First-principles data

| compound | space group | theory | remark | energetic preference for ferromagnetism over the lowest-lying alternative ordering [meV per magnetic atom] |
|---|---|---|---|---|
| PtNi6Sb | Fm-3m, no. 225 | DFT (r2SCAN) | - | 20 |
| V7Li2Si4S16 | P1, no. 1 | r²SCAN+rVV10 | the magnetic order is undecided | -30 |
| Ga2Ni7O10 | P-1, no. 2 | r²SCAN+U | - | -73 |
| NiCo5Ta2 | Amm2, no. 38 | DFT (r2SCAN) | - | 8 |